DFT results

MoGe$_{5}$N$_{8}$ [Pmna, #53], far pair by LDA (remark: doubtful: it includes the strain energy of another functional's geometry) -> energy change ΔE on forming the pair from isolated defects -0.338 eV
Ga$_{8}$Al$_{4}$As$_{2}$BiSb$_{9}$ [Cm, #8], far pair by r²SCAN -> energy change ΔE on forming the pair from isolated defects -0.094 eV
Pd-Pt-Al compound PdPt$_{9}$Al$_{6}$ [Pm, #6], far pair by r2SCAN+SOC (remark: doubtful: it includes the strain energy of another functional's geometry) -> energy change ΔE on forming the pair from isolated defects -0.022 eV
Ga4Al4ON7 [Cm], close pair by optB88-vdW (remark: doubtful: it includes the strain energy of another functional's geometry) -> energy change ΔE on forming the pair from isolated defects 0.457 eV
Ag$_{4}$Cu$_{4}$Ti$_{2}$SeS$_{7}$ [C2, #5], close pair by r²SCAN -> energy change ΔE on forming the pair from isolated defects -0.002 eV
BGe5N8 [P1], far pair by PET-OMat-S (machine-learned potential) -> energy change ΔE on forming the pair from isolated defects 0.560 eV
Cd$_{3}$Zn$_{6}$Se$_{3}$AsTe$_{5}$ [P1, #1], close pair by PBEsol (remark: doubtful: the reference from which the result counts may be unsound) -> energy change ΔE on forming the pair from isolated defects 0.095 eV
Ti4Al7Ge [C2], far pair by vdW-DF3-opt1 (remark: doubtful: it includes the strain energy of another functional's geometry) -> energy change ΔE on forming the pair from isolated defects 0.088 eV
GaAl3B4CN7 [P1], close pair by TM (remark: doubtful: it includes the strain energy of another functional's geometry) -> energy change ΔE on forming the pair from isolated defects -3.896 eV
Mn-Ir-Sn compound MnIr$_{5}$Sn$_{6}$ [P$\bar{6}$2m, #189], close pair by CHGNet 0.3.0 (machine-learned potential) -> energy change ΔE on forming the pair from isolated defects 0.269 eV
MgAg5Bi2Se8 [I-4m2], far pair by PET-OMat-S (machine-learned potential) -> energy change ΔE on forming the pair from isolated defects -0.025 eV
Al$_{2}$In$_{13}$Ga$_{9}$Se$_{24}$ (aluminum indium gallium selenide) [P3, #143], far pair by SG4 (remark: doubtful: it includes the strain energy of another functional's geometry) -> energy change ΔE on forming the pair from isolated defects -0.072 eV